First-principles data

Task: estimate the DFT-PBE result for Ba₂HgFeS₄ (space group P4/mmm) (biaxial ε_∥ = +1%, (110) plane).
Answer: net spin moment 0.40 μB/atom

Q: What does SCAN give for cubic SRO (space group Pm3̄m) (remark: not the ground state)?
A: The density of electronic states g(E) within roughly 0.2 eV on either side of the Fermi level is 0.232 states/eV per atom, the DOS spin polarization near E_F is -77.83 % and the largest on-site spin moment is 1.426 μB.
When SrRuO3 (perovskite, Pnma) is measured, the ordered moment is 1.4 μB (for Ru, neutron diffraction).

Task: estimate the DFT (LDA) result for NiAs-type chromium antimonide (under 2.5 GPa pressure).
Answer: net spin moment 1.11 μB/atom

Task: estimate the GW (G0W0 from PBE) result for GeSiO4 (space group Cmmm) (+1.5% biaxial strain in the (001) plane).
Answer: calculated electronic band gap 4.73 eV